{"formula": "oxygen vacancy (V_O) in low-density amorphous InGaZnO4 (ρ = 4.75 g/cm³)", "case": "168-atom sample no. 4", "xc": "DFT-r2SCAN", "remark": "a learned potential made the glass; not checked against measurements; corrected for the glass's own relaxation", "percolation threshold energy for long-range hopping above the most stable site, charge state +2 [eV]": 1.37}